Within AM05, cubic perovskite caesium germanium bromide is found to have a hole mass (harmonic mean over directions) of 0.048 m_e, a shear modulus (Hill average) of 13.62 GPa, a Young's modulus (Hill average) of 34.27 GPa, an elastic constant C11 of 50.69 GPa and an elastic constant C12 of 9.99 GPa.